Within r2SCAN meta-GGA, Ru6U2B(111) surface (Fm-3m, No. 225) is found to have an energy of hydrogen adsorption with the regularized-restored SCAN (r²SCAN) functional of -1.09 eV, an adsorption energy of CO calculated with the r²SCAN functional of -2.365 eV and a difference in adsorption energy (H minus CO) at the r2SCAN level of 1.28 eV.

Within r2SCAN meta-GGA, GaZn2Co4Ge(11-20) surface (R-3m, No. 166) is found to have an energy of hydrogen adsorption with the regularized-restored SCAN (r²SCAN) functional of -0.62 eV, an energy of nitrogen adsorption with the regularized-restored SCAN (r²SCAN) functional of -0.23 eV and a difference in adsorption energies (H minus N) at the r²SCAN level of -0.39 eV.

Sn2U(010) surface (Cmmm, No. 65) was studied in r2SCAN meta-GGA, where its energy of hydrogen adsorption with the regularized-restored SCAN (r²SCAN) functional equals 0.45 eV.

Within r2SCAN meta-GGA, Mo6LaSe8(11-20) surface (R-3, No. 148) is found to have an energy of hydrogen adsorption with the regularized-restored SCAN (r²SCAN) functional of 0.21 eV, an adsorption energy of OH calculated with the r²SCAN functional of -0.956 eV and a difference in adsorption energy (H minus OH) at the r2SCAN level of 1.17 eV.

Pd2Ba5(100) surface (C2/c, No. 15) was studied in r2SCAN meta-GGA, where its energy of hydrogen adsorption with the regularized-restored SCAN (r²SCAN) functional equals -0.77 eV, its energy of oxygen adsorption with the regularized-restored SCAN (r²SCAN) functional equals -2.79 eV and its difference in adsorption energies (H minus O) at the r²SCAN level equals 2.02 eV.

Within r2SCAN meta-GGA, CuIrZr2(102) surface (Pmc21, No. 26) is found to have an energy of hydrogen adsorption with the regularized-restored SCAN (r²SCAN) functional of -0.812 eV.

Within r2SCAN meta-GGA, PtCa2Sr(010) surface (Cmcm, No. 63) is found to have an energy of hydrogen adsorption with the regularized-restored SCAN (r²SCAN) functional of -0.66 eV, an adsorption energy of CO calculated with the r²SCAN functional of -1.491 eV and a difference in adsorption energy (H minus CO) at the r2SCAN level of 0.83 eV.

Within r2SCAN meta-GGA, AlCu5 (C2/m, No. 12) (slab: large) is found to have an energy of hydrogen adsorption with the regularized-restored SCAN (r²SCAN) functional of -0.40 eV, an energy of sulfur adsorption with the regularized-restored SCAN (r²SCAN) functional of -1.43 eV and a difference in adsorption energies (H minus S) at the r²SCAN level of 1.03 eV.

Au8Ba3(114) surface (Immm, No. 71) was studied in r2SCAN meta-GGA, where its energy of hydrogen adsorption with the regularized-restored SCAN (r²SCAN) functional equals 0.03 eV, its energy of oxygen adsorption with the regularized-restored SCAN (r²SCAN) functional equals 0.35 eV and its difference in adsorption energies (H minus O) at the r²SCAN level equals -0.32 eV.

VZn2O4(001) surface (P4122, No. 91) (slab: large) was studied in r2SCAN meta-GGA, where its energy of hydrogen adsorption with the regularized-restored SCAN (r²SCAN) functional equals -0.46 eV, its energy of nitrogen adsorption with the regularized-restored SCAN (r²SCAN) functional equals 2.82 eV and its difference in adsorption energies (H minus N) at the r²SCAN level equals -3.283 eV.

NbZr2C2(20-1) surface (C2/m, No. 12) was studied in r2SCAN meta-GGA, where its energy of hydrogen adsorption with the regularized-restored SCAN (r²SCAN) functional equals -1.01 eV, its adsorption energy of OH calculated with the r²SCAN functional equals -2.07 eV and its difference in adsorption energy (H minus OH) at the r2SCAN level equals 1.06 eV.

Ni15Mn4Sb(001) surface (P4/mmm, No. 123) was studied in r2SCAN meta-GGA, where its energy of hydrogen adsorption with the regularized-restored SCAN (r²SCAN) functional equals -0.43 eV, its energy of oxygen adsorption with the regularized-restored SCAN (r²SCAN) functional equals 0.77 eV and its difference in adsorption energies (H minus O) at the r²SCAN level equals -1.20 eV.

Within r2SCAN meta-GGA, the (010) surface of GdCd5 (Cmmm) is found to have an energy of hydrogen adsorption with the regularized-restored SCAN (r²SCAN) functional of 0.11 eV, an energy of nitrogen adsorption with the regularized-restored SCAN (r²SCAN) functional of 0.00 eV and a difference in adsorption energies (H minus N) at the r²SCAN level of 0.11 eV.

Ga3Pd5(201) surface (Pbam, No. 55) was studied in r2SCAN meta-GGA, where its energy of hydrogen adsorption with the regularized-restored SCAN (r²SCAN) functional equals -0.53 eV, its energy of sulfur adsorption with the regularized-restored SCAN (r²SCAN) functional equals -1.323 eV and its difference in adsorption energies (H minus S) at the r²SCAN level equals 0.79 eV.

Within r2SCAN meta-GGA, AlZn2Ti2(111) surface (Cmmm, No. 65) is found to have an energy of hydrogen adsorption with the regularized-restored SCAN (r²SCAN) functional of -0.84 eV, an adsorption energy of OH calculated with the r²SCAN functional of -2.053 eV and a difference in adsorption energy (H minus OH) at the r2SCAN level of 1.22 eV.

Within r2SCAN meta-GGA, Sn2GaTa5(100) surface (I4/mcm, No. 140) is found to have an energy of hydrogen adsorption with the regularized-restored SCAN (r²SCAN) functional of -1.334 eV.

Within r2SCAN meta-GGA, Mn2ThGe2(103) surface (I4/mmm, No. 139) is found to have an energy of hydrogen adsorption with the regularized-restored SCAN (r²SCAN) functional of -0.27 eV, an energy of chlorine adsorption with the regularized-restored SCAN (r²SCAN) functional of -2.21 eV and a difference in adsorption energies (H minus Cl) at the r²SCAN level of 1.94 eV.

Within r2SCAN meta-GGA, the (010) surface of BeHfTe (Cmcm) is found to have an energy of hydrogen adsorption with the regularized-restored SCAN (r²SCAN) functional of -0.16 eV, an adsorption energy of OOH calculated with the r²SCAN functional of 4.331 eV and a difference in adsorption energy (H minus OOH) at the r2SCAN level of -4.49 eV.

Within r2SCAN meta-GGA, GaPtCa(101) surface (Pnma, No. 62) is found to have an energy of hydrogen adsorption with the regularized-restored SCAN (r²SCAN) functional of -0.41 eV, an energy of sulfur adsorption with the regularized-restored SCAN (r²SCAN) functional of -2.15 eV and a difference in adsorption energies (H minus S) at the r²SCAN level of 1.74 eV.

Within r2SCAN meta-GGA, IrLa2Ge2(20-1) surface (C2/m, No. 12) is found to have an energy of hydrogen adsorption with the regularized-restored SCAN (r²SCAN) functional of -0.487 eV, an adsorption energy of CO calculated with the r²SCAN functional of -1.75 eV and a difference in adsorption energy (H minus CO) at the r2SCAN level of 1.26 eV.

epsilon-titanium monoxide(10-11) surface was studied in r2SCAN meta-GGA, where its energy of hydrogen adsorption with the regularized-restored SCAN (r²SCAN) functional equals -0.949 eV.

Pd4Ge (P-1, No. 2) was studied in r2SCAN meta-GGA, where its energy of hydrogen adsorption with the regularized-restored SCAN (r²SCAN) functional equals -0.54 eV and its difference in adsorption energy (H minus CO) at the r2SCAN level equals 1.16 eV.

Cu6BaAs2(001) surface (P4/mmm, No. 123) was studied in r2SCAN meta-GGA, where its energy of hydrogen adsorption with the regularized-restored SCAN (r²SCAN) functional equals 0.24 eV.

Within r2SCAN meta-GGA, Cu2AgPSe4(102) surface (I-42m, No. 121) (slab: large) is found to have an energy of hydrogen adsorption with the regularized-restored SCAN (r²SCAN) functional of -0.51 eV, an energy of chlorine adsorption with the regularized-restored SCAN (r²SCAN) functional of -0.53 eV and a difference in adsorption energies (H minus Cl) at the r²SCAN level of 0.01 eV.

Mn3MoB4(210) surface (Pm, No. 6) (slab: large) was studied in r2SCAN meta-GGA, where its energy of hydrogen adsorption with the regularized-restored SCAN (r²SCAN) functional equals -0.60 eV, its adsorption energy of OH calculated with the r²SCAN functional equals -0.851 eV and its difference in adsorption energy (H minus OH) at the r2SCAN level equals 0.25 eV.

iron trigallide(111) surface (P42/mnm, No. 136) was studied in r2SCAN meta-GGA, where its energy of hydrogen adsorption with the regularized-restored SCAN (r²SCAN) functional equals -0.62 eV.

Within r2SCAN meta-GGA, Pd4LaP2(211) surface (P42/mnm, No. 136) is found to have an energy of hydrogen adsorption with the regularized-restored SCAN (r²SCAN) functional of -0.43 eV, an energy of sulfur adsorption with the regularized-restored SCAN (r²SCAN) functional of -1.275 eV and a difference in adsorption energies (H minus S) at the r²SCAN level of 0.84 eV.

Within r2SCAN meta-GGA, Co2Zr6N(10-4) surface (P21/c, No. 14) is found to have an energy of hydrogen adsorption with the regularized-restored SCAN (r²SCAN) functional of -1.388 eV.

Within r2SCAN meta-GGA, Cu2BaAs2(103) surface (I4/mmm, No. 139) is found to have an energy of hydrogen adsorption with the regularized-restored SCAN (r²SCAN) functional of 0.06 eV, an energy of chlorine adsorption with the regularized-restored SCAN (r²SCAN) functional of -1.44 eV and a difference in adsorption energies (H minus Cl) at the r²SCAN level of 1.50 eV.

Within r2SCAN meta-GGA, FeYSi2(010) surface (Cmcm, No. 63) (slab: large) is found to have an energy of hydrogen adsorption with the regularized-restored SCAN (r²SCAN) functional of -0.22 eV, an energy of nitrogen adsorption with the regularized-restored SCAN (r²SCAN) functional of -1.39 eV and a difference in adsorption energies (H minus N) at the r²SCAN level of 1.17 eV.

Within r2SCAN meta-GGA, the (130) surface of MgPd2Si (Cmcm) is found to have an energy of hydrogen adsorption with the regularized-restored SCAN (r²SCAN) functional of -0.29 eV, an energy of sulfur adsorption with the regularized-restored SCAN (r²SCAN) functional of -1.29 eV and a difference in adsorption energies (H minus S) at the r²SCAN level of 1.00 eV.

Within r2SCAN meta-GGA, Cu4La3Si4(121) surface (Immm, No. 71) (slab: large) is found to have an energy of hydrogen adsorption with the regularized-restored SCAN (r²SCAN) functional of -0.69 eV, an adsorption energy of CO calculated with the r²SCAN functional of -1.15 eV and a difference in adsorption energy (H minus CO) at the r2SCAN level of 0.46 eV.